| Formula | Space group | System | Theory | Remark | Result |
|---|---|---|---|---|---|
| FeNiSi2 | P2_1 | - | PBE | - | lattice parameter along the a axis 4.454 Å; cell length b 4.475 Å; lattice constant c 4.461 Å; density 6.377 g/cm^3; average distance from each atom to its closest neighbor 2.312 Å; interaxial angle β in the conventional cell 90.59 ° |
| Sc2In3AlN6 | Amm2 | +1.5% uniaxial strain along [010] | PET-MAD-S 1.6 (machine-learned potential) | - | mean atomic volume 11.6 Å3/atom |
| MgGeN2 | P3m1 | - | MS2 | - | effective mass of electrons 0.12 mₑ |
| L1₀-ordered AuAg | - | +3% uniaxial strain along [100] | SCAN | - | density of states N(E) averaged over approximately E_F ± 0.2 eV 0.285 states/eV per atom; ⟨v_F⟩ 12.84 10⁵ m/s |
| Pd5Cu2 | C2/m | +5.4% shear strain between [100] and [010] | PET-OMat-S (machine-learned potential) | - | ΔE vs. the undeformed cell 9.990 meV/atom; shear stress 4.112 GPa |
| Rb4SnO4 | P-1 | +1% uniaxial strain along [100] | PBE | - | longest Rb–X distance (X = first-shell neighbor) 3.251 Å; average strain perpendicular to the loading direction -0.297 % |
| ZrZn2Al | P4/mmm | - | rSCAN | doubtful: it includes the strain energy of another functional's geometry | formation energy per atom -0.44 eV/atom |
| Rb2K3Cl5 | C2/m | -1.2% biaxial strain in the (010) plane | PBEsol | - | ΔE vs. the undeformed cell 1.574 meV/atom; average in-plane stress (tensile positive) -0.515 GPa |